Calculated properties

trigonal Ba3Mg2Ag4Zn2 intermetallic [P-3m1] by r2SCAN → width of hyperbolic range 0.00 eV, mean interband ε2 from 800 to 2500 nm 34
Ce2H4S [R-3m] by r2SCAN shifted to the HSE06 gap → refractive index at long wavelengths 2.36, electronic permittivity 5.55, refractive index at 589 nm 2.50, birefringence at long wavelengths 0.055, birefringence at 589 nm 0.074, onset of direct absorption at 1 per μm 2.65 eV